hybrid DFT (HSE06) gives oxygen vacancy near the a-Al2O3/a-SiO2 interface (a-SiO2 side, 5.9 Å from interface 2, site with 2 Si nearest neighbors) (remark: one site in one model; a metastable level; not converged with the cell's size; this method missed its lab check; includes rebonding) a vertical charge transition level above the VBM of amorphous Al2O3 (charge +2 → +1) of 5.39 eV, a relaxation energy after the vertical transition from charge +2 to +1 of 2.45 eV, a vertical charge transition level above the VBM of amorphous Al2O3 (charge +1 → +2) of 0.80 eV, a relaxation energy after the vertical transition from charge +1 to +2 of 2.13 eV and a ΔQ (+2/+1) of 4.3 amu^½ Å.